PBEsol+DMFT run on Mn-Sn compound Mn3Sn in P6_3/mmc finished: largest lasting moment of a d shell in the paramagnet = 2.019 μB, largest instantaneous moment of a d shell = 2.686 μB
r2SCAN run on V-Mn-Al compound V2Mn3Al in P4/mmm, rhenium atom occupying a manganese lattice site (next to 6 Mn and 8 V), on 1 of 12 sublattice sites (remark: doubtful: it includes the strain energy of another functional's geometry) finished: substitution energy = -0.36 eV
SevenNet-0 (machine-learned potential) run on manganese aluminum silicide Mn2Al3Si2 in Cm finished: energy of formation = -0.33 eV/atom
PBEsol run on vanadium niobium oxide VNbO4 in P-42_1m, (100) facet, t_film = 9.4 Å finished: calculated band gap = 0.00 eV